MoO2Cl2* → MoO2Cl* + Cl* on Mo3Si(110), Si-terminated, 7.4 CH3 nm⁻² precoverage, surface cell area 1.35 nm² / rev-vdW-DF2 (remark: this method missed its lab check on clean surfaces' barriers; the layer has a lower arrangement that the search missed; the saddle has no imaginary mode on a rigid slab; the surface itself rearranges; the layer rearranges into a higher form than its reference, and a lower one may exist) / Ea,app (from the gas-phase reactant) -0.48 eV / ΔΔE_TS (covered − clean, each vs. gas phase) 2.19 eV